Computed values

| Crystal | Symmetry | System | Method | Workfunction [eV] |
|---|---|---|---|---|
| hexagonal Al5Mo | No. 182 | (10-10)-oriented surface, 8.5 Å film | DFT-PBEsol | 4.16 |